Computed values

## clean monoclinic HfO₂(001) surface, Cl atom (bonded to 2 Hf of the surface) of reacted BCl3 (split into BCl2 (on Hf and O) and Cl (on Hf)), adsorption density 0.95 nm⁻²
HSE06 ΔSCF on r²SCAN+rVV10 geometries results
remark: its lab check passed, but had no case like this; the surface is metastable, as it has a lower form; other products may be lower
Cl 2p3/2 binding energy (referenced to the vacuum level of the adsorbate-free surface, calibrated to one measured line): 204.21 eV

## Mo(110)-(2×1) with 0.5 ML of O in threefold hollow sites, Cl atom (bonded to 3 Mo of the surface) of reacted MoCl5 (split into Cl4Mo (on Mo and O) and Cl (on Mo)), adsorption density 0.89 nm⁻²
RPBE ΔSCF on r²SCAN+rVV10 geometries results
remark: its lab check passed, but had no case like this; other products may be lower
Fermi-referenced Cl 2p3/2 XPS binding energy calibrated to a single measured peak: 198.93 eV

## bare Cu(111), Cl atom (bonded to 3 Cu of the surface; one of 2 alike) of reacted CCl4 (split into CCl2 (on Cu) and 2 × Cl (on Cu)), coverage 1.14 per nm²
r²SCAN ΔSCF on r²SCAN+rVV10 geometries results
remark: its lab check passed, but had no case like this; other products may be lower
Fermi-referenced Cl 2p3/2 XPS binding energy calibrated to a single measured peak: 198.32 eV

## β-Si₃N₄(0001) (6.0 NH₂/nm², 6.0 NH/nm²), Cl atom (in AlCl2H5HfN3; bonded to Al; accepting 2 H bonds from N) of the adsorbed product of the step Hf-N-H* + AlCl3 → Hf-N-AlCl2* + HCl (earlier: HfCl4 binds at N-H and loses Cl as HCl, then NH3 replaces the grafted group's Cl with NH2, releasing HCl (three times)), adsorption density 0.67 nm⁻²
PBEsol ΔSCF on r²SCAN+rVV10 geometries results
remark: its lab check passed, but had no case like this; the product may have lower forms
Cl 2p3/2 binding energy (referenced to the vacuum level of the adsorbate-free surface, calibrated to one measured line): 202.71 eV

## amorphous Al₂O₃ surface with F at an areal density of 7.2 atoms/nm², Cl atom (bonded to Si) of intact adsorbed SiH2Cl2, adsorption density 0.90 nm⁻²
r²SCAN ΔSCF on r²SCAN+rVV10 geometries results
remark: its lab check passed, but had no case like this; one small patch, and a learned potential made the glass; the surface is metastable, as it has a lower form
Cl 2p3/2 binding energy (referenced to the vacuum level of the adsorbate-free surface, calibrated to one measured line): 206.57 eV

## SiO2 on Si(001) (model 2), added Cl atom (bonded to 1 Si at 2.10 Å; 0.7 Å into the amorphous SiO2 from the interface) at a regular Si-Si bond with added H and Cl (charge 0; 1.0 Å into the Si from the interface) in a stack
HSE06 ΔSCF results
remark: atoms' shifts narrowly missed their lab check; one small model of the interface
Cl 2p3/2 core-electron binding energy (CEBE) from the Si VBM, anchored to one measured line: 198.80 eV

## Ru(0001), with a quarter layer of O in hcp hollows (2×2), Cl atom (in Cl3MoO; bonded to Mo) of reacted MoOCl4 (split into Cl3MoO (on O and Ru) and Cl (on Ru)), coverage 0.99 per nm²
RPBE ΔSCF on r²SCAN+rVV10 geometries results
remark: its lab check passed, but had no case like this; other products may be lower
Fermi-referenced Cl 2p3/2 XPS binding energy calibrated to a single measured peak: 197.56 eV

## pristine (010) facet of Pnma NiSi (smallest lattice constant b), Cl atom (bonded to Si of the surface) of reacted PCl3 (split into Cl2P (on Ni and Si) and Cl (on Si)), adsorption density 0.89 nm⁻²
PBEsol ΔSCF on r²SCAN+rVV10 geometries results
remark: its lab check passed, but had no case like this; the thin slab distorts; the surface is metastable, as it has a lower form; other products may be lower
Fermi-referenced Cl 2p3/2 XPS binding energy calibrated to a single measured peak: 198.66 eV